At the r²SCAN+D4 level, orthorhombic hypochlorous acid (HClO) [P212121] shows a lattice energy of 51.4 kJ/mol and a lattice energy without the dispersion term of 43.4 kJ/mol. According to r²SCAN+D4, cubic Ge2H2O3 [Fd-3m] has a lattice energy of 147.0 kJ/mol. At the r²SCAN+rVV10 level, monoclinic C4Cl6 [C2] shows a lattice energy of 62.3 kJ/mol. According to r²SCAN+D4, triclinic BiAsBr5Cl [P-1] has a lattice energy of 213.3 kJ/mol.